Computed values

When rhombohedral InCs2SbI6 (R-3) is calculated with r2SCAN+rVV10, the ratio of absorption cross-section to particle volume for a small sphere suspended in water at wavelengths of 400 to 700 nm is 24 μm²/μm³ and the ratio of absorption cross-section to particle volume for a small sphere suspended in water at wavelengths of 700 to 1350 nm is 6.4 μm²/μm³.
When tetragonal Ga2Ni5Mg (I4/mmm) is calculated with r2SCAN, the ratio of absorption cross-section to particle volume for a small sphere suspended in water at wavelengths of 400 to 700 nm is 25 μm²/μm³ and the ratio of absorption cross-section to particle volume for a small sphere suspended in water at wavelengths of 700 to 1350 nm is 6.1 μm²/μm³.
We ran r2SCAN on monoclinic La3Ge2Si2 (C2/m) and found that its ratio of absorption cross-section to particle volume for a small sphere suspended in water at wavelengths of 400 to 700 nm is 15 μm²/μm³ and its ratio of absorption cross-section to particle volume for a small sphere suspended in water at wavelengths of 700 to 1350 nm is 5.3 μm²/μm³.
When cubic Au3Sr2Ba2 (I213) is calculated with r2SCAN, the ratio of absorption cross-section to particle volume for a small sphere suspended in water at wavelengths of 400 to 700 nm is 60 μm²/μm³ and the ratio of absorption cross-section to particle volume for a small sphere suspended in water at wavelengths of 700 to 1350 nm is 5.7 μm²/μm³.
We ran r2SCAN on tetragonal ZnRh4La2Ge3 (P-4m2) and found that its ratio of absorption cross-section to particle volume for a small sphere suspended in water at wavelengths of 400 to 700 nm is 17 μm²/μm³ and its ratio of absorption cross-section to particle volume for a small sphere suspended in water at wavelengths of 700 to 1350 nm is 6.1 μm²/μm³.
When Sm2Mo2C3 (C2/m) is calculated with r2SCAN, the ratio of absorption cross-section to particle volume for a small sphere suspended in water at wavelengths of 400 to 700 nm is 14 μm²/μm³ and the ratio of absorption cross-section to particle volume for a small sphere suspended in water at wavelengths of 700 to 1350 nm is 6.8 μm²/μm³.
We ran r2SCAN on hexagonal GaZr2 (P63/mmc) and found that its ratio of absorption cross-section to particle volume for a small sphere suspended in water at wavelengths of 400 to 700 nm is 12 μm²/μm³ and its ratio of absorption cross-section to particle volume for a small sphere suspended in water at wavelengths of 700 to 1350 nm is 5.7 μm²/μm³.
When rhombohedral Pd4Ti3 (R-3) is calculated with r2SCAN, the ratio of absorption cross-section to particle volume for a small sphere suspended in water at wavelengths of 400 to 700 nm is 13 μm²/μm³ and the ratio of absorption cross-section to particle volume for a small sphere suspended in water at wavelengths of 700 to 1350 nm is 5.5 μm²/μm³.